(V_O + 2H) defect near the interface of amorphous HfO2 with a MoS2 monolayer, z = 1.1 Å into amorphous HfO2, with z = 0 at interface 1
functional: TASK
remark: one site in one model; one charge is only metastable; the passivant doesn't stay bonded at the defect; the defect moves or rebonds away from this site; the same calculation in HSE06 missed its lab check
energy separation from the monolayer MoS2 VBM up to the (+4/+2) transition level: 1.99 eV